Calculated properties

GaAs, tantalum at an interstitial site (Ta_i), charge +2, spin 3/2, about Td symmetry, nucleus: As with 4 Ga at 2.48 to 2.54 Å and 1 Ta at 2.84 Å, 2.84 Å from the atom with the most spin, mean of 6 alike | HSE (remark: the isotropic part lacks core polarization; in a test radical the isotropic part was over 25% off the all-electron value) | Fermi contact hyperfine constant of ⁷⁵As: -2.17 MHz | ⁷⁵As dipolar hyperfine coupling A_dip (A∥ = A_iso + 2A_dip): 12.4 MHz